Within r2SCAN, Y8NSe3S4 [R-3m] is found to have an electrons per atom (filled shells, S 3p) of 4.7 and a band centre from the Fermi level (filled shells, S 3p) of -5.33 eV.
V2CoGa [P4/mmm] was studied in r2SCAN, where its electrons per atom (filled shells, V 3d) equals 4.0, its band centre from the Fermi level (filled shells, V 3d) equals -1.68 eV, its electrons per atom (filled shells, Co 3d) equals 7.7, its band centre from the Fermi level (filled shells, Co 3d) equals -2.54 eV, its electrons per atom (filled shells, Ga 4s) equals 1.2 and its band centre from the Fermi level (filled shells, Ga 4s) equals -7.45 eV.
Within r2SCAN, PdPtAu6 [P4/mmm] is found to have an electrons per atom (filled shells, Pd 4d) of 9.5, a band centre from the Fermi level (filled shells, Pd 4d) of -2.01 eV, an electrons per atom (filled shells, Pt 5d) of 9.3, a band centre from the Fermi level (filled shells, Pt 5d) of -2.20 eV, an electrons per atom (filled shells, Au 5d) of 9.7 and a band centre from the Fermi level (filled shells, Au 5d) of -4.09 eV.
Within r2SCAN, Lu2Ni2In [Cmmm] is found to have an electrons per atom (filled shells, Lu 5d) of 2.2, a band centre from the Fermi level (filled shells, Lu 5d) of -2.50 eV, an electrons per atom (filled shells, Lu 4f) of 14, a band centre from the Fermi level (filled shells, Lu 4f) of -4.78 eV, an electrons per atom (filled shells, Ni 3d) of 8.9 and a band centre from the Fermi level (filled shells, Ni 3d) of -1.97 eV.
Sr3Th2PuAs6 [C2/m] was studied in r2SCAN+rVV10, where its electrons per atom (filled shells, Th 6d) equals 2.4, its electrons per atom (filled shells, Th 5f) equals 0.5, its band centre from the valence band top (filled shells, Th 5f) equals -0.91 eV, its electrons per atom (filled shells, Pu 6d) equals 2.4, its electrons per atom (filled shells, Pu 5f) equals 5.1 and its band centre from the valence band top (filled shells, Pu 5f) equals -1.40 eV.
Within r2SCAN, Ca3PtAg2 [Cmmm] is found to have an electrons per atom (filled shells, Pt 5d) of 9.5, a band centre from the Fermi level (filled shells, Pt 5d) of -2.93 eV, an electrons per atom (filled shells, Ag 4d) of 9.9 and a band centre from the Fermi level (filled shells, Ag 4d) of -5.15 eV.
LaNiPd [Immm] was studied in r2SCAN, where its electrons per atom (filled shells, La 5d) equals 2.1, its band centre from the Fermi level (filled shells, La 5d) equals -2.54 eV, its electrons per atom (filled shells, La 4f) equals 0.2, its band centre from the Fermi level (filled shells, La 4f) equals -2.02 eV, its electrons per atom (filled shells, Ni 3d) equals 8.9 and its band centre from the Fermi level (filled shells, Ni 3d) equals -1.61 eV.
K5TeO6 [C2/m] was studied in r2SCAN, where its electrons per atom (filled shells, K 3p) equals 6.0, its band centre from the Fermi level (filled shells, K 3p) equals -12.40 eV, its electrons per atom (filled shells, Te 5s) equals 0.7, its band centre from the Fermi level (filled shells, Te 5s) equals -8.44 eV, its electrons per atom (filled shells, Te 5p) equals 1.2 and its band centre from the Fermi level (filled shells, Te 5p) equals -4.43 eV.
Within r2SCAN, AgTiWO6 [C2/c] is found to have an electrons per atom (filled shells, Ag 4d) of 9.4, a band centre from the valence band top (filled shells, Ag 4d) of -2.73 eV, an electrons per atom (filled shells, Ti 3d) of 1.9, a band centre from the valence band top (filled shells, Ti 3d) of -3.79 eV, an electrons per atom (filled shells, W 5d) of 3.0 and a band centre from the valence band top (filled shells, W 5d) of -4.94 eV.
Within r2SCAN+rVV10, BaBiSe3 [P212121] is found to have an electrons per atom (filled shells, Ba 5p) of 6.0, a band centre from the valence band top (filled shells, Ba 5p) of -12.35 eV, an electrons per atom (filled shells, Bi 6s) of 1.9, a band centre from the valence band top (filled shells, Bi 6s) of -10.45 eV, an electrons per atom (filled shells, Bi 6p) of 2.3 and an electrons per atom (filled shells, Se 4p) of 4.8.
Within r2SCAN+U, CaCuMg14O16 [Pmmm] is found to have an electrons per atom (filled shells, Cu 3d) of 9.2, a band centre from the valence band top (filled shells, Cu 3d) of -3.94 eV, an electrons per atom (filled shells, O 2p) of 5.5 and a band centre from the valence band top (filled shells, O 2p) of -2.93 eV.
NaCm(SO4)2 [P-1] was studied in r2SCAN, where its electrons per atom (filled shells, Cm 6d) equals 1.1, its band centre from the valence band top (filled shells, Cm 6d) equals -4.31 eV, its electrons per atom (filled shells, Cm 5f) equals 7.1, its band centre from the valence band top (filled shells, Cm 5f) equals -0.65 eV, its electrons per atom (filled shells, S 3p) equals 1.2 and its band centre from the valence band top (filled shells, S 3p) equals -6.39 eV.
Within r2SCAN, TaRhGe [Pnma] is found to have an electrons per atom (filled shells, Ge 4p) of 3.0 and a band centre from the Fermi level (filled shells, Ge 4p) of -4.33 eV.
Within r2SCAN, SiO2 [I-4] is found to have an electrons per atom (filled shells, Si 3p) of 0.9, a band centre from the valence band top (filled shells, Si 3p) of -4.45 eV, an electrons per atom (filled shells, O 2p) of 5.2 and a band centre from the valence band top (filled shells, O 2p) of -2.58 eV.
HfGeMoO6 [P42nm] was studied in r2SCAN+U, where its electrons per atom (filled shells, Hf 5d) equals 1.6, its band centre from the valence band top (filled shells, Hf 5d) equals -4.59 eV, its electrons per atom (filled shells, Ge 4s) equals 0.6, its band centre from the valence band top (filled shells, Ge 4s) equals -8.71 eV, its electrons per atom (filled shells, Ge 4p) equals 0.9 and its band centre from the valence band top (filled shells, Ge 4p) equals -5.94 eV.
Within r2SCAN, Bi3InO7 [C2221] is found to have an electrons per atom (filled shells, Bi 6s) of 1.6, a band centre from the valence band top (filled shells, Bi 6s) of -9.05 eV, an electrons per atom (filled shells, Bi 6p) of 1.3, a band centre from the valence band top (filled shells, Bi 6p) of -4.43 eV, an electrons per atom (filled shells, In 5s) of 0.5 and a band centre from the valence band top (filled shells, In 5s) of -5.48 eV.
Hf3RhPd2Al3 [P-62m] was studied in r2SCAN, where its electrons per atom (filled shells, Hf 5d) equals 2.9, its band centre from the Fermi level (filled shells, Hf 5d) equals -2.32 eV, its electrons per atom (filled shells, Rh 4d) equals 8.4, its band centre from the Fermi level (filled shells, Rh 4d) equals -3.22 eV, its electrons per atom (filled shells, Pd 4d) equals 9.2 and its band centre from the Fermi level (filled shells, Pd 4d) equals -4.14 eV.
Within r2SCAN, TaAl2 [Cmcm] is found to have an electrons per atom (filled shells, Ta 5d) of 4.3, a band centre from the Fermi level (filled shells, Ta 5d) of -2.29 eV, an electrons per atom (filled shells, Al 3p) of 2.2 and a band centre from the Fermi level (filled shells, Al 3p) of -3.68 eV.
Within r2SCAN, Ba2Au3In4Sn [P-4m2] is found to have an electrons per atom (filled shells, In 5p) of 2.4, a band centre from the Fermi level (filled shells, In 5p) of -2.71 eV, an electrons per atom (filled shells, Sn 5s) of 1.4, a band centre from the Fermi level (filled shells, Sn 5s) of -7.37 eV, an electrons per atom (filled shells, Sn 5p) of 2.8 and a band centre from the Fermi level (filled shells, Sn 5p) of -3.07 eV.
PdAu3 [Pmmn] was studied in r2SCAN, where its electrons per atom (filled shells, Pd 4d) equals 9.5, its band centre from the Fermi level (filled shells, Pd 4d) equals -2.11 eV, its electrons per atom (filled shells, Au 5d) equals 9.8 and its band centre from the Fermi level (filled shells, Au 5d) equals -4.12 eV.
PuNi2GeH [Cmcm] was studied in r2SCAN, where its electrons per atom (filled shells, Pu 6d) equals 2.5, its band centre from the Fermi level (filled shells, Pu 6d) equals -3.63 eV, its electrons per atom (filled shells, Pu 5f) equals 5.4, its band centre from the Fermi level (filled shells, Pu 5f) equals -1.19 eV, its electrons per atom (filled shells, Ni 3d) equals 8.9 and its band centre from the Fermi level (filled shells, Ni 3d) equals -2.08 eV.
KTiVBr6 [C2/c] was studied in r2SCAN+U+rVV10, where its electrons per atom (filled shells, K 3p) equals 6.0, its band centre from the valence band top (filled shells, K 3p) equals -13.35 eV, its electrons per atom (filled shells, Ti 3d) equals 2.4, its band centre from the valence band top (filled shells, Ti 3d) equals -2.55 eV, its electrons per atom (filled shells, V 3d) equals 3.7 and its band centre from the valence band top (filled shells, V 3d) equals -0.79 eV.
Within r2SCAN, BiCd2O2(AsO4) [Cmc21] is found to have an electrons per atom (filled shells, As 4s) of 0.5, a band centre from the valence band top (filled shells, As 4s) of -8.70 eV, an electrons per atom (filled shells, As 4p) of 1.2, a band centre from the valence band top (filled shells, As 4p) of -4.87 eV, an electrons per atom (filled shells, O 2p) of 5.1 and a band centre from the valence band top (filled shells, O 2p) of -2.57 eV.
Ba2AgAu3Ga4 [P-4m2] was studied in r2SCAN, where its electrons per atom (filled shells, Ga 4s) equals 1.5, its band centre from the Fermi level (filled shells, Ga 4s) equals -6.06 eV, its electrons per atom (filled shells, Ga 4p) equals 2.5 and its band centre from the Fermi level (filled shells, Ga 4p) equals -2.69 eV.